Simulation summary

N dangling bond (backed by two Si) near the interface of SiO2 on Si3N4 (model 2), 1.2 Å into the amorphous Si3N4 from interface 2 by HSE06 (remark: one site in one model; the glass itself may hold the carrier; this method missed its lab check; includes rebonding) → E − EV of amorphous Si3N4 for the vertical +1 → 0 transition 3.97 eV, energy gained by relaxing the defect in charge state 0 from the geometry of charge state +1 3.86 eV, mass-weighted distortion ΔQ (+1/0) 3.2 amu^½ Å